PBE gives V4Co11Si5 [R-3m, rhombohedral] a net magnetic moment μ of 0.75 Bohr magnetons per atom.
PBE+D3(BJ) gives ordered ReS0.75Se0.5Te0.75 [P3m1, trigonal] a net magnetic moment μ of 0.07 Bohr magnetons per atom.